First-principles data

Boltzmann equation in r2SCAN+U+rVV10 gives Co4Ta2O9 (space group P-3c1) (remark: without scattering by spins) a r2SCAN+U BTE phonon thermal conductivity κ_ph in the direction of poorest heat conduction at 300 K of 5.77 W/m-K, a ratio of maximum to minimum directional lattice thermal conductivity at 300 K from the Boltzmann transport equation with r2SCAN+U of 1.00 and an average lattice thermal conductivity at 300 K (dispersion-corrected r2SCAN+U) of 5.8 W/m-K.
Boltzmann equation in r2SCAN+U+rVV10 gives VOCl (space group Pmmn) (remark: without scattering by spins) a r2SCAN+U BTE phonon thermal conductivity κ_ph in the direction of poorest heat conduction at 300 K of 1.58 W/m-K, a κ_L,max/κ_L,min (300 K, r2SCAN+U+vdW) of 14.91 and a κ_l,avg (300 K, phonon BTE, r2SCAN+U) of 15.28 W/m-K.